Simulation summary

Crystal & Space group & System & Theory & Remark & Result \\
\hline
clean Ir(111) single-crystal surface & - & ordered monolayer of the phosphonic acid C18H39O3P (R-PO(OH)2 → RPO3* + H2, R = octadecyl), 5.24 molecules/nm², 1 per cell & rev-vdW-DF2 & - & number of gauche bonds in the tails 0 per cell; mean number of bonds to the surface 3 per molecule; mean bond length from the molecule's O to the surface's Ir 2.06 Å \\
WO₃ in non-crystalline form & - & reaction W-O + H2S → W-SH + H-O of one molecule with one W-O bond, attack on W bonded to 6 O, cleaving one typical 1.93 Å bond to O that bridges 2 W at 109° & PBE0-D3(BJ) on r2SCAN+rVV10 geometries & a learned potential made the glass; its cells are open ones, with large voids; the attacked bond doesn't fully break & calculated gap of the cell at Γ (in the product) 3.25 eV \\
m-HfO₂(-111), bare before treatment, with S on O sites at 5.3 nm⁻² & - & recoil ejection of HfS from the surface, single trajectory, E_recoil = 19.02 eV, HfS with its bridging ligands kicked collectively along the outward normal, 3 Hf–O + 2 Hf–S + 1 S–Hf bonds to the surface, Hf depth 1.44 Å below the top atom, cell area 1.31 nm², 0 K, leaving fragment = kicked atoms + ligands still attached − any lost & r2SCAN molecular dynamics & may be off, as the trajectory didn't conserve energy well & kinetic energy of the departing fragment along the normal (at 111.06 fs) 5.53 eV; kinetic energy of the departing fragment along the normal (at 135.06 fs) 3.66 eV; kinetic energy of the departing fragment along the normal (at 168.06 fs) 1.74 eV; kinetic energy of the departing fragment along the normal (at 216.06 fs) 0.69 eV; kinetic energy of the departing fragment along the normal (at 274.77 fs) 0.94 eV; kinetic energy of the departing fragment along the normal (at 334.42 fs) 0.56 eV \\
hydroxylated monoclinic ZrO2(-111), with 4.5 bridging OH per nm² & - & reaction O-H* + Ta(NMe2)5 → O-Ta(NMe2)4* + HNMe2 (first ligand exchange), 1.33 nm² cell & r2SCAN+rVV10 & not checked against measurements; includes a rearrangement of the surface & adsorption energy before reaction (negative if bound) -1.51 eV \\
amorphous InGaZnO_x (In/Ga/Zn molar ratio 1/3/2) & - & Ga atom (bonded to 5 O; 2.91 Å from the defect) at interstitial H (charge -1; as a hydroxyl; nearest metals Zn at 2.7 Å, Ga at 2.7 Å, Ga at 2.9 Å, In at 2.9 Å and Ga at 3.2 Å) & r²SCAN & not checked against measurements; a learned potential made the glass; metals trap two of the electrons, and in HSE06 such forms are almost never as stable as charge +1; without the cell's charged background, about 0.2 eV higher per unit of positive charge; with the core hole its sign may differ & initial-state Ga 1s binding-energy shift (relative to its element's mean in the defect-free film) 0.38 eV; initial-state Ga 1s binding-energy shift (relative to the same atom without the defect) 0.20 eV \\
(101)-oriented α-cristobalite SiO₂ with a single-silanol surface concentration of 4.9 × 10¹⁴ cm⁻² & - & C atom (in a molecule with no bond to the surface; bonded to 2 H, C and As; one of 3 alike) of intact adsorbed AsEt3, surface coverage 0.61 nm⁻² & r2SCAN ΔSCF on r2SCAN+rVV10 geometries & its lab check passed, but had no case like this & core-level C 1s binding energy (from the vacuum level of the adsorbate-free surface, calibrated to one measured line) 289.97 eV \\
outward diffusion of P at the TiN(100) surface & - & phosphorus at 1.4 atoms/nm², subsurface-to-surface, from the lowest-energy site 2.15–4.3 Å deep to the lowest-energy surface site & r2SCAN+rVV10 on rescaled rev-vdW-DF2 geometries & not checked against measurements; metastable, as a structure with a displaced host atom lies over 1 eV lower; the saddle leads to a state with a displaced host atom; not the effective barrier, as the route passes a lower minimum that would trap the atom & energy of the saddle point relative to the starting site (without zero-point energy) 0.48 eV \\
HfZrO₄ & Pc & Mn substitutional on Hf (MnHf), polar orthorhombic phase, Hf and Zr in alternate (001) planes, charge -1, spin 2, about C1 symmetry, nucleus: Hf with 7 O at 2.04 to 2.28 Å, 3.69 Å from the atom with the most spin, mean of 2 alike & r2SCAN on HSE06 geometries & - & net spin on the atom (in its Voronoi cell) 0.003 electrons \\
2H-AlN & - & Cr substitutional on Al (CrAl), charge -2, spin 5/2, about C3v symmetry, nucleus: Cr with 4 N at 2.13 to 2.15 Å, part of the defect and with the most spin & DD-PBE0 on HSE06 geometries & transition-metal guests' couplings missed their lab check; the orbital term is left out, and may be large & isotropic ⁵³Cr hyperfine coupling a 19.8 MHz; axial ⁵³Cr hyperfine coupling b (A∥ = a + 2b) -0.13 MHz \\
substitutional Mo at a top-layer Si site of the Si/Ti-terminated Ti₅Si₃(0001) surface & - & - & r2SCAN+rVV10 on rescaled rev-vdW-DF2 geometries & the same calculation in rev-vdW-DF2 missed its lab check on pure metals; the slab may have a lower magnetic state & substitution energy (Mo taken from solid Mo, Si returned to solid Si) 2.70 eV; segregation energy (from the like site 5.1 Å deep, negative if this site is favored) -0.43 eV \\
SiF₄(ads) → SiF₃(ads) + F(ads) on Si-terminated IrSi(011), axes b < a < c, at an Cl precoverage of 5.1 nm⁻² & - & 1.57 nm² surface supercell & RPBE//rev-vdW-DF2 & not checked against measurements & reaction energy (each species adsorbed separately) 0.98 eV \\
a-InGaO (In:Ga = 1:5) & - & Ga atom (bonded to 5 O; 3.00 Å from the defect) at an O vacancy holding two H (charge 0; as two H on metals; the missing O was bonded to 1 In and 2 Ga; nearest metals Ga at 2.0 Å, In at 2.0 Å, Ga at 2.4 Å, Ga at 3.0 Å and Ga at 3.2 Å) & LAK on r2SCAN geometries & such values missed their lab check; a learned potential made the glass & quadrupole coupling C_Q of ⁷¹Ga 42.7 MHz \\
CHNC* dissociation into CH* and CN* on the Co/Si-terminated CoSi₂(110) surface & - & - & RPBE//rev-vdW-DF2 & - & activation barrier from the adsorbed reactant 1.08 eV \\
MgAl₂O₄ spinel & - & Si interstitial defect (Siᵢ), each chemical potential set to the energy per atom of the pure element & HSE06 & a lower state may be missing; not checked against measurements & formation energy with Fermi level at valence band top (charge +2) -1.08 eV; formation energy with Fermi level at valence band top (charge 0) 9.61 eV; formation energy with Fermi level at valence band top (charge -1) 15.54 eV; formation energy with Fermi level at valence band top (charge -2) 21.81 eV \\
wet-etch acid hydrolysis of the Si-C bond of SiF₃-C₂H₅ by H₃O⁺ in water (cluster model of a low-κ film as made or after plasma) & - & extra explicit waters: 3, etchant: 1 M, mechanism: associative & r2SCAN-D4/SMD//B3LYP-D4 & this method missed its lab check; probably too high, as the hydronium must stay beside the bond & Gibbs energy of the reactant complex relative to the separated reactants (25 °C) 34.2 kJ/mol; Gibbs energy of the intermediate relative to the separated reactants (adduct, 25 °C) 66.3 kJ/mol; Gibbs energy of the second transition state relative to the separated reactants (Si-O forms, Si-C breaks and 3 H transfers, 25 °C) 161.4 kJ/mol; Gibbs energy of the product complex relative to the separated reactants (25 °C) -40.1 kJ/mol \\
HCOOH* → CHOH* + O* on Ru(0001) already carrying 4.9 × 10¹⁴ C₂H₅/cm² & - & 1.02 nm² surface supercell & rev-vdW-DF2 & the layer has a lower arrangement that the search missed; the barrier may be too high, as the path starts above the reactants' lowest state; the search may have missed a lower arrangement of the layer & O-C distance in the transition state (breaking bond) 1.87 Å; magnitude of the transition state's imaginary frequency (rigid slab) 249 cm-1; net Bader charge on the adsorbate in the transition state -0.75 e; zero-point correction to the forward barrier 0.00 eV \\
H₃PO₄ attack on a MoO₂(OH)-OMoO₂OH cluster representing MoO₃ with Mo–O bond rupture in aqueous medium & - & microsolvated with 1 extra explicit H₂O, c(etchant) = 1 mol L⁻¹, new group adds to the metal first & r2SCAN-D4/SMD//B3LYP-D4 & this method missed its lab check; includes the metal's uptake of water; the metal may hold too few waters; forms with a further bridge, which can be much lower, were left out & Gibbs energy of the first transition state relative to the separated reactants (Mo-O forms, 25 °C) -5.9 kJ/mol; Gibbs energy of the intermediate relative to the separated reactants (with the bond whole and a new group other than water on the metal, 25 °C) -17.3 kJ/mol; Gibbs energy of the second transition state relative to the separated reactants (Mo-O breaks and H transfer, 25 °C) 5.1 kJ/mol; Gibbs energy of the product complex relative to the separated reactants (25 °C) 11.2 kJ/mol \\
hydrolysis of the Hf–O bond in the HfO₂ cluster model HfF₃-OHf(OH)₃ by H2O in aqueous solution & - & hydrolysis in pure water, 3 additional explicit water molecules & ωB97M-V/SMD//B3LYP-D4 & this method missed its lab check; the change with temperature is unreliable; the metal has fewer neighbors than in many solids, so may react far more easily than its film; the metal may hold too few waters; ωB97M-V's barriers on metals are below measured ones; forms with a further bridge, which can be much lower, were left out & Gibbs energy barrier at 80 °C (largest rise from the reactants or any minimum reached first) 63.9 kJ/mol; log10 of the Eyring rate per bond in s⁻¹ (80 °C, in pure water) 3.4; Gibbs energy barrier at 160 °C (largest rise from the reactants or any minimum reached first) 64.2 kJ/mol; log10 of the Eyring rate per bond in s⁻¹ (160 °C, in pure water) 5.2 \\
zinc-blende BN & - & Si-vacancy pair (SiB–VB), charge +1, spin 3/2, about Cs symmetry, nucleus: B with 4 N at 1.52 to 1.57 Å, 4.13 Å from the atom with the most spin, mean of 2 alike & DD-PBE0 on HSE06 geometries & - & isotropic ¹¹B hyperfine coupling a -6.55 MHz; axial ¹¹B hyperfine coupling b (A∥ = a + 2b) 1.10 MHz; quadrupole coupling eQVzz/h of ¹¹B 0.42 MHz; net spin on the atom (in its Voronoi cell) -0.004 electrons \\
a-GaZnO (Ga:Zn = 1:2) & - & defect-free & r²SCAN & such values missed their lab check; a learned potential made the glass & mean size of the quadrupole coupling C_Q of ¹⁷O (mean over 7 quenched samples) 3.67 MHz; mean size of the quadrupole coupling C_Q of ¹⁷O (lowest of 7 quenched samples) 3.60 MHz; mean size of the quadrupole coupling C_Q of ¹⁷O (highest of 7 quenched samples) 3.87 MHz; scatter (1σ) of the mean size of the quadrupole coupling C_Q of ¹⁷O (over 7 quenched samples) 0.09 MHz; mean size of the quadrupole coupling C_Q of ⁶⁷Zn (mean over 7 quenched samples) 23.2 MHz; mean size of the quadrupole coupling C_Q of ⁶⁷Zn (lowest of 7 quenched samples) 21.5 MHz \\
Si on Ga's site near the interface of amorphous SiO2 on amorphous InGaZnO4 & - & 1.8 Å into the amorphous InGaZnO4 from interface 2, at a site bonded to 5 O & r²SCAN & one site in one model; shallow levels aren't counted & stable charge across the gap of amorphous InGaZnO4 1 e \\
trisilylamine adsorbed on Si(100)-(2×1), with one F on each dimer atom & - & coverage 0.85 per nm², intact & r2SCAN+rVV10 & at best metastable, as a reacted form is lower in r2SCAN+rVV10 & net Bader charge on the adsorbate 0.09 e; vacuum level shift on adsorption -0.36 eV \\
zinc-blende CdTe & F-43m & Cr on Cd's site & r2SCAN+rVV10 with HSE06 band edges & this method missed its lab check on levels & zero phonon line (electron capture at charge +1) 1.18 eV; relaxation energy (electron capture at charge +1) 0.18 eV; mean phonon energy (electron capture at charge +1) 15 meV; lower bound on the Huang Rhys factor (electron capture at charge +1) 12.3; classical barrier to nonradiative capture (electron capture at charge +1) 1.41 eV; emission width at 300 K (electron capture at charge +1) 0.23 eV \\
a-InGaO (In:Ga = 1:2) & - & O atom (of a hydroxyl; neighbours Ga at 2.00 Å (which has 5 O), In at 2.19 Å (5 O), In at 2.40 Å (6 O); H at 0.986 Å; 0.99 Å from the defect) at interstitial H (charge +1; as a hydroxyl; nearest metals Ga at 2.5 Å, In at 2.6 Å, Ga at 2.6 Å, In at 2.7 Å and In at 2.9 Å) & r2SCAN with half a core hole & such values missed their lab check; a learned potential made the glass & shift of the onset of the O K-edge absorption (relative to the same atom without the defect) 1.92 eV; shift of the centroid of the O K-edge absorption (relative to the same atom without the defect) 1.17 eV \\